Computed values

Zn$_{5}$Ir$_{2}$Ba (Immm) / r²SCAN / intensity reflection coefficient at 450 nm 54 % / intensity reflection coefficient at 550 nm 59 % / intensity reflection coefficient at 633 nm 55 % / intensity reflection coefficient at 650 nm 55 %
Ce3NpO8 (R-3m) / r²SCAN / electron mass m* in the basal (ab) plane 12 m_e / electron effective mass along the c axis 17 m_e